DFT results

Crystal  Symmetry  Case  Theory  Remark  Weakest principal silicon-29 hyperfine coupling [MHz]  Median-magnitude eigenvalue of A(²⁹Si) [MHz]  Largest-magnitude principal value of the ²⁹Si hyperfine tensor [MHz]
4H-SiC  P63mc  B on C's site next to interstitial O, 4H polytype, charge 0, spin 1/2, on the hexagonal site of C, about Cs symmetry, nucleus: Si with 4 C at 1.88 to 1.89 Å, 4.66 Å from the atom with the most spin  DFT-HSE06  this charge is never the stable one; the isotropic part lacks core polarization  -29.3  -30.2  -44.2
c-Si  -  indium-vacancy complex (In_Si–Vac_Si), charge 0, spin 1/2, about C2h symmetry, nucleus: Si with 4 Si at 2.36 to 2.38 Å, 3.93 Å from the atom with the most spin, mean of 2 alike  DFT-HSE06  sensitive to the k-mesh; the isotropic part lacks core polarization  -8.27  -8.49  -14.3
α-quartz SiO2  P3221  interstitial Ir, charge +1, spin 1, about C2 symmetry, nucleus: Si with 4 O at 1.59 to 1.67 Å, 2.87 Å from the atom with the most spin, mean of 2 alike  DFT-HSE06  the isotropic part lacks core polarization  0.54  1.91  2.02
β-Si3N4  -  silicon–hydrogen complex (Si_N–H_i), charge +1, spin 1/2, on the N site with 3 Si at a mean 1.74 Å, about Cs symmetry, nucleus: Si with 1 H at 1.47 Å and 3 Si at 2.19 to 2.36 Å, part of the defect and with the most spin  DFT-HSE06  this charge is never the stable one; the isotropic part lacks core polarization  -215  -216  -389
zinc-blende Si0.5Ge0.5  -  boron–vacancy complex (B_Si–Vac_Si), an ordered alloy, charge -1, spin 1, about Cs symmetry, nucleus: Si with 4 Ge at 2.40 to 2.41 Å, 9.67 Å from the atom with the most spin, mean of 2 alike  DFT-HSE06  the isotropic part lacks core polarization  -4.20  -4.34  -7.75